[r2SCAN+rVV10] α-cristobalite SiO2(101) with 4.9 single silanols per nm², N atom (in C7H15N2, which has no bond to the surface; bonded to H and 2 C; donating an H bond to O; one of 2 alike) of reacted N,N'-dimethyl-2,4-pentanediimine (enamine) (turned into C7H15N2 (with H from the slab, with no bond to the surface)), coverage 0.61 per nm² (remark: other products may be lower): N–H bond length = 1.05 Å, shortest N–C bond = 1.32 Å, largest bond length d(N–C) = 1.45 Å, H···A contact length of the donated hydrogen bond (A = O) = 1.66 Å, z − z(top heavy atom of the adsorbate-free surface) = 1.4 Å
[r2SCAN+rVV10] Si(100)(2×1) with 0.5 ML NH2 and 0.5 ML H paired on each dimer, with NH2 confined to one side of the row, surface N atom (bonded to 2 H and Si, and to Mo of the adsorbate; 0.1 Å above the adsorbate-free surface's top heavy atom; one of 2 alike) beside reacted MoO2Cl2 (split into Cl2MoO (on N) and O (on Si)), coverage 0.85 per nm² (remark: other products may be lower): N–H bond length = 1.02 Å, N–Si bond length = 1.80 Å, nitrogen–molybdenum bond distance to the adsorbate = 2.36 Å
[r2SCAN+rVV10] clean α-Al2O3(0001), N atom (bonded to H and 2 C) of intact adsorbed pyrrole, coverage 0.73 per nm²: N–H bond length = 1.01 Å, shortest N–C bond = 1.35 Å, largest bond length d(N–C) = 1.37 Å, z − z(top heavy atom of the adsorbate-free surface) = 2.5 Å
[r2SCAN+rVV10] bare Cu(111), N atom (bonded to 2 H and C, and to Cu of the surface) of intact adsorbed BuNH2, coverage 1.14 per nm²: N–H bond length = 1.02 Å, N–C bond length = 1.48 Å, N–Cu(surf) bond length = 2.10 Å, z − z(top heavy atom of the adsorbate-free surface) = 2.3 Å
[r2SCAN+rVV10] bare AlN(10-10), surface N atom (bonded to H and 3 Al; level with the adsorbate-free surface's top heavy atom) beside reacted H2O (split into OH (on Al) and H (on N)), coverage 1.08 per nm² (remark: other products may be lower): N–H bond length = 1.02 Å, shortest N–Al bond = 1.88 Å, largest bond length d(N–Al) = 1.91 Å
[r2SCAN+rVV10] clean Ir(111) surface, N atom (bonded to 2 H and C, and to Ir of the surface) of intact adsorbed aniline, coverage 0.98 per nm²: N–H bond length = 1.02 Å, N–C bond length = 1.45 Å, N–Ir(surf) bond length = 2.20 Å, z − z(top heavy atom of the adsorbate-free surface) = 2.2 Å
[r2SCAN+rVV10] β-Si3N4 (0001) with surface densities of 6.0 nm⁻² for NH2 and 6.0 nm⁻² for NH, surface N atom (bonded to H and Si, and to Ru of the adsorbate; accepting an H bond from N; level with the adsorbate-free surface's top heavy atom) beside the adsorbed product of the step N-H* + Ru(EtCp)2 → N-Ru(EtCp)* + EtCpH, coverage 0.67 per nm² (remark: the product may have lower forms): N–H bond length = 1.01 Å, N–Si bond length = 1.70 Å, nitrogen–ruthenium bond distance to the adsorbate = 1.94 Å, H···A hydrogen-bond length (accepted from N) = 2.37 Å
[r2SCAN+rVV10] RuAl(110) (clean surface), N atom (in C5H16NSi2; bonded to H and 2 Si, and to Ru of the surface) of reacted SiMe3(NHSiMe3) (split into C5H16NSi2 (on Ru) and CH3 (on Ru)), coverage 1.00 per nm² (remark: other products may be lower): N–H bond length = 1.02 Å, shortest N–Si bond = 1.78 Å, largest bond length d(N–Si) = 1.82 Å, N–Ru(surf) bond length = 2.22 Å, z − z(top heavy atom of the adsorbate-free surface) = 2.4 Å
[r2SCAN+rVV10] NiAl(110) (clean surface), N atom (bonded to 2 H and C, and to Al of the surface) of intact adsorbed aniline, coverage 1.08 per nm²: N–H bond length = 1.02 Å, N–C bond length = 1.43 Å, N–Al(surf) bond length = 2.16 Å, z − z(top heavy atom of the adsorbate-free surface) = 2.3 Å
[r2SCAN+rVV10] clean C54-TiSi2(001) slab, N atom (bonded to 2 H and N, and to Ti of the surface) of intact adsorbed N2H4, coverage 0.64 per nm² (remark: the thin slab distorts; the surface is metastable, as it has a lower form): N–H bond length = 1.02 Å, N-N bond distance = 1.47 Å, N–Ti(surf) bond length = 2.22 Å, z − z(top heavy atom of the adsorbate-free surface) = 2.3 Å
[r2SCAN+rVV10] hydroxylated monoclinic HfO2(-111), with 2.3 terminal OH and 2.3 bridging OH per nm², N atom (bonded to H, N and C; donating an H bond to O) of intact adsorbed benzotriazole, coverage 0.76 per nm²: N–H bond length = 1.08 Å, N-N bond distance = 1.34 Å, N–C bond length = 1.35 Å, H···A contact length of the donated hydrogen bond (A = O) = 1.49 Å, z − z(top heavy atom of the adsorbate-free surface) = 1.3 Å
[r2SCAN+rVV10] GaN(10-10), with one NH2 on each top Ga and one H on each top N, surface N atom (bonded to H and Ga, and to Hf of the adsorbate; accepting an H bond from N, donating an H bond to N; level with the adsorbate-free surface's top heavy atom) beside the adsorbed product of the step N-H* + HfCl4 → N-HfCl3* + HCl, coverage 1.01 per nm² (remark: the product may have lower forms): N–H bond length = 1.03 Å, N–Ga bond length = 1.89 Å, nitrogen–hafnium bond distance to the adsorbate = 1.94 Å, H···A hydrogen-bond length (accepted from N) = 2.30 Å, H···A contact length of the donated hydrogen bond (A = N) = 2.06 Å
[r2SCAN+rVV10] gaseous benzotriazole, N atom (bonded to H, C and N), isolated molecule: N–H bond length = 1.01 Å, N–C bond length = 1.36 Å, N-N bond distance = 1.36 Å
[r2SCAN+rVV10] TiN(100) (clean surface), N atom (bonded to 3 H, and to Ti of the surface) of intact adsorbed NH3, coverage 0.86 per nm²: N–H bond length = 1.01 Å, N–Ti(surf) bond length = 2.28 Å, z − z(top heavy atom of the adsorbate-free surface) = 2.2 Å
[r2SCAN+rVV10] bare Mo(110), N atom (in H3N2; bonded to 2 H and N, and to Mo of the surface) of the adsorbed product of the step N2H4 → NHNH2* + H* (N2H4 dissociates at a bond to H), coverage 0.89 per nm² (remark: the product may have lower forms): N–H bond length = 1.02 Å, N-N bond distance = 1.45 Å, N–Mo(surf) bond length = 2.27 Å, z − z(top heavy atom of the adsorbate-free surface) = 2.1 Å
[r2SCAN+rVV10] Ru(0001), with a full layer of H in fcc hollows, N atom (in C3H2CoNO4; bonded to H, O and Co, and to Ru of the surface) of reacted Co(CO)3(NO) (turned into C3HCoNO4 (with H from the slab, on H and Ru)), coverage 0.99 per nm² (remark: other products may be lower): N–H bond length = 1.02 Å, N–O bond length = 1.41 Å, N–Co bond length = 1.92 Å, N–Ru(surf) bond length = 2.08 Å, z − z(top heavy atom of the adsorbate-free surface) = 2.0 Å
[r2SCAN+rVV10] gaseous isopropylamine (iPrNH2), N atom (bonded to 2 H and C), isolated molecule: N–H bond length = 1.01 Å, N–C bond length = 1.47 Å
[r2SCAN+rVV10] hydroxylated anatase TiO2(001) at a terminal OH coverage of 4.7 nm⁻², N atom (in C6H6N; bonded to H and C, and to Ti of the surface) of the adsorbed product of the step OH* + aniline → NHPh* + H2O, coverage 0.78 per nm² (remark: the real surface's full reconstruction is left out; the product may have lower forms): N–H bond length = 1.02 Å, N–C bond length = 1.38 Å, N–Ti(surf) bond length = 1.90 Å, z − z(top heavy atom of the adsorbate-free surface) = 0.2 Å
[r2SCAN+rVV10] gaseous imidazole, N atom (bonded to H and 2 C), isolated molecule: N–H bond length = 1.01 Å, shortest N–C bond = 1.36 Å, largest bond length d(N–C) = 1.37 Å
[r2SCAN+rVV10] bare cubic TaN(100), distorted, surface N atom (bonded to H and Ta; 1.7 Å above the adsorbate-free surface's top heavy atom) beside reacted H2O (split into OH (on Ta) and H (on N)), coverage 0.65 per nm² (remark: the thin slab distorts; the surface is metastable, as it has a lower form; other products may be lower): N–H bond length = 1.01 Å, N–Ta bond length = 1.76 Å